At the r2SCAN meta-GGA level, hexagonal Ge3LaV (P63/mmc, no. 194) shows a density of states within about 0.4 eV of the Fermi level of 0.444 states/eV per atom. At the GGA-PBE level, a neutral In-on-Sr antisite in SrIn2P2 (P63/mmc) (30-atom cell) (remark: doubtful: the moment doesn't fit the electron count, so bands are partly filled on this k-mesh) shows a net spin moment of the cell of 0.555 μB and a largest spin moment on one atom of 0.085 μB.